When the recoil ejection of TiO from the surface of pristine TiN(100) after an uptake of 1.4 O atoms nm⁻² (kick along the outward normal to the group TiO as a whole, which has 5 Ti-N bonds to the surface and whose Ti lies 1.66 Å below the highest atom, 0.71 nm² cell at 0 K) is calculated with r2SCAN molecular dynamics (remark: not checked against measurements), the est. post-escape outward K.E. of TiO (recoil energy 7.891 eV) is 0.05 eV, the est. post-escape outward K.E. of TiO (recoil energy 8.325 eV) is 0.43 eV and the est. post-escape outward K.E. of TiO (recoil energy 11.09 eV) is 3.14 eV.